{"compound": "Cu₂CeSi₂", "space_group": "I4/mmm", "method": "DFT (LDA)", "density of electronic states g(E) within roughly 0.2 eV on either side of the Fermi level [states/eV per atom]": 1.661}
{"compound": "BiY₂O₂", "space_group": "I4/mmm", "system": "point defect N(O), 1/10 substitution", "method": "DFT (LDA)", "remark": "doubtful", "density of electronic states g(E) within roughly 0.4 eV on either side of the Fermi level [states/eV per atom]": 0.147}
{"compound": "Fe5Co", "space_group": "P4/mmm", "system": "neutral Fe vacancy (site 1 of 3), 24-atom cell", "method": "DFT (PBEsol)", "avg. 1NN radial relaxation around the defect (+ outward, − inward) [angstrom]": -0.067, "maximum host-atom displacement Δr_max [angstrom]": 0.067}
{"compound": "TiHfN", "space_group": "P3m1", "system": "(112̄0) slab, 15.5 Å thick film", "method": "HSEsol", "workfunction [eV]": 3.11}
{"compound": "Rh4Zn3Sb", "space_group": "I4/mmm", "method": "DFT (r2SCAN)", "lattice constant a [angstrom]": 4.323, "lattice parameter c [angstrom]": 12.08, "crystal density [g/cm3]": 10.73, "⟨dNN⟩ [angstrom]": 2.605, "shortest nearest-neighbor distance [angstrom]": 2.592}
{"compound": "Al₃GaAsSb₃", "space_group": "P3m1", "system": "(112̄0) slab, 10.7 Å thick film", "method": "sX-LDA", "conduction band minimum below the vacuum level [eV]": 4.10}
{"compound": "AgPdSrSi₂", "space_group": "I4̄m2", "system": "point defect Ba(Sr), 1/5 substitution", "method": "DFT (r2SCAN)", "density of electronic states g(E) within roughly 0.4 eV on either side of the Fermi level [states/eV per atom]": 0.413}
{"compound": "SnSi6", "space_group": "C2/m", "system": "neutral Si vacancy (site 2 of 6), 42-atom cell", "method": "DFT (r2SCAN)", "calculated electronic gap between occupied and empty levels [eV]": 0.000}
{"compound": "AgPd₂Hf", "space_group": "P4/mmm", "method": "WC", "remark": "doubtful: it includes the strain energy of another functional's geometry", "formation enthalpy [eV atom⁻¹]": -0.58}
{"compound": "Zn₄CoHf₅", "space_group": "P4/mmm", "system": "(110) slab, 9.1 Å thick film", "method": "hybrid DFT (HSE06)", "workfunction [eV]": 4.32}
{"compound": "AlRuTi₄N₂", "space_group": "P6̄m2", "method": "MS0", "density of electronic states g(E) within roughly 0.4 eV on either side of the Fermi level [states/eV per atom]": 0.518}
{"compound": "Ca2Ru3CoB4", "space_group": "P-4m2", "system": "N substituting for B (next to 4 Ru), 1 in 16", "method": "DFT (r2SCAN)", "density of electronic states g(E) within roughly 0.4 eV on either side of the Fermi level [states/eV per atom]": 0.434}
{"compound": "Al₄Mo₁₁Nb", "space_group": "I4̄2m", "system": "neutral point defect Nb(Mo) (site 1 of 3), 32 atoms/cell", "method": "DFT (r2SCAN)", "density of electronic states g(E) within roughly 0.4 eV on either side of the Fermi level [states/eV per atom]": 0.384}
{"compound": "Ti4InC2P", "space_group": "P-6m2", "system": "(11-20) surface, 6.2 Å film", "method": "hybrid DFT (HSE06)", "density of electronic states g(E) within roughly 0.2 eV on either side of the Fermi level [states/eV per atom]": 0.439}
{"compound": "LaH2I", "space_group": "P-3m1", "method": "r2SCAN+D3(BJ)", "mean atomic volume [Å³ per atom]": 20.8}
{"compound": "orthorhombic potassium cyanide", "space_group": "Pmmn", "system": "point defect S(N), 1/8 substitution", "method": "r2SCAN+D4", "calculated maximum gap around the Fermi energy [eV]": 2.895, "calculated electronic gap between occupied and empty levels [eV]": 0.715}